DFT results

compound	space group	case	theory	fraction of κL due to wave-like tunneling at room temperature from the r2SCAN+U Boltzmann transport equation with one element's atomic mass altered [%]	four-phonon scattering fraction for heat-carrying phonons at room temperature (BTE, r2SCAN+U, one element's mass changed) [%]	phonon mean free path at 50% cumulative lattice thermal conductivity at room temperature (BTE, r2SCAN+U, one element's mass changed) [nm]	a-axis phonon thermal conductivity κph at room temperature (Boltzmann transport, r2SCAN with Hubbard U, one element's mass artificially changed) [W/(m K)]	κ_lat,b(300 K) from r²SCAN+U BTE calculations with the mass of one atomic species changed [W/(m K)]	lattice thermal conductivity along the c axis at room temperature (BTE, r2SCAN+U, one element's mass altered) [W/(m K)]
Ca2Ni3O8	C2/m	temperature: 300, mass of: Ca, mass: 65.4	Boltzmann equation in r²SCAN+U, with Ca's mass set to 65.4	1.19	2.5	70.4	13.98	17.59	20.00
BaAu2O4	I41/a	temperature: 300, mass of: Ba, mass: 40.1	Boltzmann equation in r²SCAN+U, with Ba's mass set to 40.1	2.01	4.1	101.2	10.74	10.74	14.42
pseudobrookite MgTi2O5	-	temperature: 300, mass of: Mg, mass: 58.9	Boltzmann equation in r²SCAN+U, with Mg's mass set to 58.9	6.86	6.8	59.7	10.21	8.97	9.60
BaCu2O2	I41/amd	temperature: 300, mass of: Ba, mass: 87.6	Boltzmann equation in r²SCAN+U, with Ba's mass set to 87.6	11.18	17.9	9.4	3.00	3.00	2.41